* Bi2Ba2LiNa in #189: GGA-PBEsol (remark: doubtful: it includes the strain energy of another functional's geometry) formation energy from the elements -0.81 eV/atom
* HgCs2Te in #225: vdW-DF-C09 formation energy from the elements -0.91 eV/atom
* Si3CGe2 in P3m1: revTPSS (remark: doubtful: it includes the strain energy of another functional's geometry) formation energy from the elements 0.29 eV/atom
* Sn2TaBa3O9 in #123: LAK (remark: doubtful: it includes the strain energy of another functional's geometry) formation energy from the elements -2.76 eV/atom
* Sc5GaN6 in #164: LDA formation energy from the elements -2.02 eV/atom
* Ni2CaAs2 in #139: r²SCAN formation energy from the elements -0.74 eV/atom
* GeHfO3 in #221: WC formation energy from the elements -2.14 eV/atom
* CuCs2Cl4 in #139: GGA-PBE (remark: doubtful: it includes the strain energy of another functional's geometry) formation energy from the elements -1.37 eV/atom
* AlBN2 in #35: rev-vdW-DF2 formation energy from the elements -0.91 eV/atom
* FeMnP2O8 in #26: PBE+U formation energy from the elements -2.39 eV/atom
* NbZr2HfSe8 in #25: GGA-PBE formation energy from the elements -0.90 eV/atom
* MgZr3 in #221: PET-OMat-S (machine-learned potential) formation energy from the elements 0.02 eV/atom